compound & system & functional & remark & result \\
\hline
the gas-phase reaction Ru(dmpd)2 → Ru(CH3C(CH2)CHC(CH2)CH2) + CH3C(CH2)CH2C(CH2)CH3 & dmpd: 2,4-dimethylpentadienyl & optB88-vdW//PBE0-D3(BJ) & not checked against measurements & reaction enthalpy at 298 K 392.3 kJ/mol \\
gas-phase reaction Si(NEt2)(OMe)3 → Si(NHEt)(OMe)3 + C2H4 & - & PBE0-D3(BJ) & not checked against measurements & reaction enthalpy at 298 K 86.5 kJ/mol; entropy of reaction at 298 K and 1 bar 172 J/(mol K) \\
the gas-phase reaction Hf(CH3O)3Cp + cyclo[NHSiH2NHSiH2] → Hf(cyclo[NSiH2NHSiH2])(CH3O)3 + CpH & second reactant: a molecular model of a silazane ring of two Si; surface modeled: silicon nitride & ωB97M-V//ωB97X-D3(BJ) & not checked against measurements; a structure keeps a stray imaginary mode & enthalpy of reaction at 298 K 49.9 kJ/mol; ΔG of reaction at 100 °C and 1 bar 40.1 kJ/mol; ΔG of reaction at 200 °C and 1 bar 38.5 kJ/mol; ΔG of reaction at 300 °C and 1 bar 37.1 kJ/mol; ΔG of reaction at 400 °C and 1 bar 36.0 kJ/mol \\
AlF3 + TiCl4 → AlClF2 + TiCl3F (gas-phase ligand exchange) & - & ωB97M-V//ωB97X-D3(BJ) & not checked against measurements & enthalpy of reaction at 298 K -5.2 kJ/mol; ΔG of reaction at 100 °C and 1 bar -13.6 kJ/mol; ΔG of reaction at 200 °C and 1 bar -16.0 kJ/mol; ΔG of reaction at 300 °C and 1 bar -18.5 kJ/mol; ΔG of reaction at 400 °C and 1 bar -21.0 kJ/mol \\
gas-phase reaction Be(OiPr)2 → Be(OH)(OiPr) + propene & - & r2SCAN-D4//PBE0-D3(BJ) & not checked against measurements & reaction enthalpy at 298 K 61.0 kJ/mol \\
gas-phase reaction WCl6 + H2 → WHCl5 + HCl & - & CCSD(T)//PBE0-D3(BJ) & not checked against measurements & reaction enthalpy at 298 K 64.6 kJ/mol \\
TiF4 + HN(CH3)2 → Ti(N(CH3)2)F3 + HF (protonolysis, gas phase) & - & PBE0-D3(BJ)//ωB97X-D3(BJ) & the same calculation in ωB97M-V missed its lab check on transition metals' reaction enthalpies & enthalpy of reaction at 298 K 65.8 kJ/mol \\
gas-phase reaction InCl2(NHiPr) → InHCl2 + HN=CMe2 & - & ωB97M(2)//PBE0-D3(BJ) & not checked against measurements & reaction enthalpy at 298 K 85.6 kJ/mol \\